{"compound": "F40Ga7RuSn8", "space_group": "No. 2", "method": "r2SCAN meta-GGA", "bulk modulus [GPa]": 26}
{"compound": "Hf2Rh3Cd", "space_group": "P-3m1", "system": "(11-20) surface", "method": "r2SCAN meta-GGA", "surface energy [J/m2]": 1.69}
{"compound": "GeKLaSe4", "space_group": "No. 4", "system": "neutral V_Se center, μ_Se at the Se-rich limit", "method": "r²SCAN+rVV10", "formation energy [eV]": 1.61}
{"compound": "Ti3SiC2", "space_group": "P63/mmc", "method": "DFT (PBEsol)", "mean surface energy of the equilibrium shape [J/m²]": 2.55, "share of the equilibrium shape on its main form of face [%]": 48.2, "flatness of the equilibrium shape": 1, "elongation of the equilibrium shape": 1.31, "sphericity of the equilibrium shape": 0.93, "formation energy of a 5 nm particle [eV per atom]": -0.675}
{"compound": "Hf3N5Th(1 3 0) surface", "space_group": "No. 63", "method": "r2SCAN meta-GGA", "surface energy [J/m2]": 1.54}
{"compound": "In31MoP32", "space_group": "No. 215", "method": "r²SCAN+rVV10", "volume [Å³/atom]": 25.3}
{"compound": "B2Mo2Ru", "space_group": "No. 58", "method": "r2SCAN meta-GGA", "formation energy [eV/atom]": -0.41}
{"compound": "Cu2Sc7Te2", "space_group": "No. 44", "method": "r²SCAN+rVV10", "shear modulus [GPa]": 41, "Young's modulus [GPa]": 104}
{"compound": "ZnV2O6", "space_group": "Pbcn", "system": "(010) surface", "method": "r²SCAN+rVV10", "ionization potential [eV]": 8.47}
{"compound": "Hf2NTi", "space_group": "No. 71", "method": "r²SCAN+rVV10", "density [g/cm³]": 10.81, "energy above competing phases [meV/atom]": 59, "cohesive energy [eV/atom]": 6.87, "states at Fermi level [per eV per atom]": 0.44}
{"compound": "Al4GeSb2Se", "space_group": "No. 121", "method": "HSE06 hybrid DFT", "calculated least direct gap [eV]": 1.36, "calculated band gap with spin-orbit coupling [eV]": 1.18}
{"compound": "CN4Zr2", "space_group": "No. 164", "method": "the study of doping limits (r²SCAN+rVV10, against HSE06's band edges)", "p-type doping limit above the valence-band top [eV]": 0.72, "n-type doping limit below the conduction-band bottom [eV]": -0.09}
{"compound": "C5MoTi4", "space_group": "No. 166", "method": "r2SCAN meta-GGA", "magnetic moment [μB/atom]": 0.00}
{"compound": "LaLiO2", "space_group": "No. 14", "method": "r2SCAN meta-GGA", "volume [Å³/atom]": 13.1}
{"compound": "CdAu2SnTe2Se2", "space_group": "C2", "method": "r²SCAN+rVV10", "magnetic moment [μB/atom]": 0.00}
{"compound": "Pb4Pt", "space_group": "No. 68", "method": "r2SCAN meta-GGA", "surface energy of the lowest termination of the easiest face [J/m²]": 0.23, "work function of the lowest termination of the easiest face [eV]": 3.79}